The point defect Pb_In (site 6 of 6) in monoclinic In6P5Sb (Pm) (1-in-12 replacement) was studied in PBE+D3(BJ) (remark: doubtful: it includes the strain energy of another functional's geometry), where its substitution energy E_sub equals 1.31 eV.
Within DFT (PBEsol), the point defect Ge_Si (next to 4 Si) in trigonal Si3Sn (P-3m1) (1-in-24 replacement) is found to have a substitution energy E_sub of -0.06 eV.
Within PET-OMat-S+D3(BJ) (machine-learned potential), the point defect Br_I in wurtzite AgI (1-in-18 replacement) is found to have a substitution energy E_sub of -0.09 eV.
Within DFT-LDA, B substituting for C (site 1 of 2) in 4H-SiC (P63mc) (1 in 16) is found to have a substitution energy E_sub of 2.10 eV.
Within MACE-MPA-0 (machine-learned potential), the point defect Cu_Ru in tetragonal Al2NiRu (P4/mmm) (1-in-8 replacement) is found to have a substitution energy E_sub of 0.99 eV.
Within SevenNet-0 (machine-learned potential), Ga substituting for Fe in V6FeNi (Pm-3) (1 in 4) is found to have a substitution energy E_sub of 0.19 eV.
Within PBE+D3(BJ), the point defect Sn_Ga in CuAu-ordered AlAs2Ga (P-4m2) (1-in-8 replacement) is found to have a substitution energy E_sub of 1.45 eV.
H substituting for C (site 1 of 3) in SiC7 (P-42m) (under +0.8% of biaxial strain in the (001) plane, 1 in 28) was studied in RPBE+D3 (remark: doubtful: it includes the strain energy of another functional's geometry), where its substitution energy E_sub equals 0.63 eV.
The point defect Zr_Hf (3-fold site) in rhombohedral C5Hf8 (R-3m) (1-in-16 replacement) was studied in r2SCAN meta-GGA, where its substitution energy E_sub equals 0.04 eV.
The point defect P_S (site 7 of 7) in triclinic Mo2S7TeW2 (P1) (1-in-14 replacement) was studied in rVV10, where its substitution energy E_sub equals 1.72 eV.
Within r²SCAN+rVV10, Si substituting for Sb in rhombohedral Sb (R-3m) (1 in 32) (remark: doubtful: it includes the strain energy of another functional's geometry) is found to have a substitution energy E_sub of 0.67 eV.
Bi substituting for Sb in Al4As3Sb (Pmm2) (1 in 4) was studied in DFT (PBE), where its substitution energy E_sub equals 0.60 eV.
Within DFT (PBE), the point defect Co_Ni in hexagonal NiSe (1-in-16 replacement) (remark: doubtful: it includes the strain energy of another functional's geometry) is found to have a substitution energy E_sub of 0.33 eV.
Within rev-vdW-DF2, the point defect As_S (site 2 of 4) in trigonal Ga3InS4 (P3m1) (1-in-16 replacement) is found to have a substitution energy E_sub of 1.85 eV.
C substituting for P in In6P3SbAs2 (P31m) (1 in 9) was studied in DFT (PBEsol), where its substitution energy E_sub equals 3.11 eV.
The point defect Te_P (site 2 of 3) in rhombohedral Al4AsP3 (R3m) (1-in-12 replacement) was studied in DFT-LDA (remark: doubtful: it includes the strain energy of another functional's geometry), where its substitution energy E_sub equals 1.35 eV.
Ga substituting for Co (6-fold site) in Co9S8 (I4/mmm) (1 in 18) was studied in DFT (PBEsol), where its substitution energy E_sub equals 2.02 eV.
Within rVV10, N substituting for C in C (Fmmm) (1 in 64) (remark: doubtful) is found to have a substitution energy E_sub of 0.83 eV.
The point defect Ti_Zr in tetragonal V2Zr (I4_1/amd) (-1.2% (001) epitaxial strain, dopant fraction 1/8) was studied in DFT (PBEsol), where its substitution energy E_sub equals 0.12 eV.
Within MACE-MPA-0 (machine-learned potential), the point defect Au_Cu in hexagonal AlCu (P6_3/mmc) (1-in-18 replacement) is found to have a substitution energy E_sub of -0.28 eV.
Within PW91, Cu substituting for Mn in Rb2MnS2 (Ibam) (1 in 6) (remark: not the ground state; doubtful: it includes the strain energy of another functional's geometry) is found to have a substitution energy E_sub of 1.21 eV.
The point defect Pb_In in orthorhombic InLiO (Cmmm) (1 in every 8, with -0.8% equibiaxial strain parallel to (110) in the ordered crystal's frame) was studied in DFT (PBEsol), where its substitution energy E_sub equals 0.46 eV.
The point defect C_N in rhombohedral BaBrNSr (R3m) (1-in-7 replacement) was studied in MACE-MPA-0 (machine-learned potential), where its substitution energy E_sub equals 2.78 eV.
The point defect Sb_Ge (5-fold site) in tetragonal Ge3IrLa (I4mm) (1-in-15 replacement) was studied in r²SCAN+SOC (remark: doubtful: it includes the strain energy of another functional's geometry), where its substitution energy E_sub equals 0.38 eV.
Within r2SCAN meta-GGA, the point defect Ga_Ge (site 1 of 4) in monoclinic Ge4SeSn3Te6 (Cm) (1-in-12 replacement) (remark: doubtful) is found to have a substitution energy E_sub of -0.19 eV.
Within r²SCAN+rVV10, the point defect Sb_Nb in hexagonal NbS4W (P-6m2) (1-in-4 replacement) is found to have a substitution energy E_sub of 5.11 eV.
The point defect P_Te in a sheet of Te2W (1-in-24 replacement) was studied in DFT (PBEsol) (remark: doubtful), where its substitution energy E_sub equals 0.50 eV.
Within MACE-MPA-0 (machine-learned potential), the point defect Cd_Al in tetragonal AlIn3P4 (P-42m) (-2.4% (001) epitaxial strain, dopant fraction 1/4) is found to have a substitution energy E_sub of 1.15 eV.
The point defect S_N in hexagonal HfN (P6_3/mmc) (-3% (0001) epitaxial strain, dopant fraction 1/18) was studied in r2SCAN meta-GGA (remark: doubtful: it includes the strain energy of another functional's geometry), where its substitution energy E_sub equals 3.68 eV.
The point defect Si_Ga in triclinic Al3As4Ga (P1) (1-in-4 replacement) was studied in r2SCAN meta-GGA (remark: doubtful: it includes the strain energy of another functional's geometry), where its substitution energy E_sub equals 1.86 eV.
Within rev-vdW-DF2, the point defect Ga_Pb in hexagonal PbS2Zn (P6_3mc) (1-in-8 replacement) is found to have a substitution energy E_sub of 0.17 eV.
The point defect Sn_As (site 2 of 4) in orthorhombic Al5As6Ga (Pmm2) (1-in-12 replacement) was studied in revPBE+D3(BJ), where its substitution energy E_sub equals 2.00 eV.